* Tl$_{2}$AgLuCl$_{6}$ (space group P-1, #2): r2SCAN+rVV10 size of the Lu NMR quadrupolar coupling C$_{Q}$ 188 MHz, max. NQR freq. (Lu) 40.1 MHz